{"compound": "aqueous cleavage of the Si-O bond of Si(CH3)(OH)2-OSiH3 (a cluster model of a low-k organosilicate) by HO2⁻ (keeping its O-O bond)", "system": "3 additional explicit water molecules, 1 M etchant, associative mechanism", "method": "LC-ωPBE-D3(BJ)/SMD//B3LYP-D4", "remark": "this method missed its lab check", "ΔG of the reactant complex vs. separated reactants (25 °C) [kJ/mol]": -8.9, "activation free energy from the separated reactants to the first transition state (Si–O bond formation) at 25 °C [kJ/mol]": 36.2, "G_rel of the intermediate (adduct, 25 °C, separated reactants as reference) [kJ/mol]": 25.8, "Gibbs free energy change ΔG on going from the separated reactants to the second TS (Si–O scission) at 25 °C [kJ/mol]": 56.9, "Gibbs free energy of the product complex relative to the separated reactants at 25 °C [kJ/mol]": 11.7}
{"compound": "O-site vacancy in 1:5 In:Ga amorphous oxide (cation atomic ratio)", "system": "model 8 (180 atoms/cell), Fermi level at E_C, reservoir ½O2", "method": "DFT (r2SCAN)", "remark": "a learned potential made the glass; not checked against measurements", "E_f + E_m (lowest formation energy, long-range migration barrier), q = +2 [eV]": 3.91}
{"compound": "amorphous SiO2 with 4.1×10¹⁴ OH/cm²", "system": "reaction O-H* + Ru(EtCp)(dmpd) → O-Ru(EtCp)* + Hdmpd (Ru(EtCp)(dmpd) = (2,4-dimethylpentadienyl)(ethylcyclopentadienyl)ruthenium) at a full inhibitor layer of butylphosphonic acid (bound by BuPO3H2 + OH* → PC4H10O3* + H2O; 3.4 per nm²), 1.45 nm² periodic slab, gas held at 10 Pa", "method": "transition-state theory on rev-vdW-DF2//r2SCAN+rVV10", "remark": "not checked against measurements; from a constrained structure, not a true saddle; one patch of a glass that a learned potential made; the slab has a lower form; with estimated vibrations", "common logarithm of the forward reaction rate coefficient (per second, from the adsorbed state) at 250 °C": -21.6}
{"compound": "reaction Si2Cl6* → 2 SiCl3* on Si-terminated hexagonal MoSi2(10-11)", "method": "RPBE//rev-vdW-DF2", "remark": "a lower path, on which other bonds change too, may exist; only an estimate, as no saddle converged", "transition-state energy referenced to the vapor-phase reactant [eV]": 2.13}